formula  space group  case  method  remark  result
lanthanum bismuth oxide La2BiO2  No. 139  relaxed using the r2SCAN functional  r2SCAN + spin-orbit coupling + Boltzmann transport with a constant mean free path  the same calculation in r2SCAN missed its lab check; so anisotropic that a polycrystal's value can lie far from the mean; numerically unsure, as it hardly conducts in one direction  apparent Hall density at T = 295 K based on the magnitude of the average RH 0.514 ×10²² cm⁻³
YNiAl3  Pnma  r2SCAN structure, axes b < a < c  LAK + Boltzmann transport with a constant mean free path  the same calculation in r2SCAN missed its lab check; so anisotropic that a polycrystal's value can lie far from the mean  apparent Hall density at T = 295 K based on the magnitude of the average RH 2.01 ×10²² cm⁻³; μ_Hall/ℓ (T = 295 K, MFP ℓ in nm) 1.60 cm² V⁻¹ s⁻¹
CaSn3  Pm-3m  r2SCAN structure  LAK + Boltzmann transport with a constant mean free path  the same calculation in r2SCAN missed its lab check; the lattice has imaginary phonons at 295 K in one or more functionals  apparent Hall density at T = 295 K based on the magnitude of the average RH 2.17 ×10²² cm⁻³; μ_Hall/ℓ (T = 295 K, MFP ℓ in nm) 1.58 cm² V⁻¹ s⁻¹
calcium rhodium boride CaRh2B2  No. 70  relaxed using the r2SCAN functional, a the shortest axis and c the longest  PBEsol + Boltzmann transport with a constant mean free path  the same calculation in r2SCAN missed its lab check  apparent Hall density at T = 295 K based on the magnitude of the average RH 0.904 ×10²² cm⁻³; μ_Hall/ℓ (T = 295 K, MFP ℓ in nm) 1.77 cm² V⁻¹ s⁻¹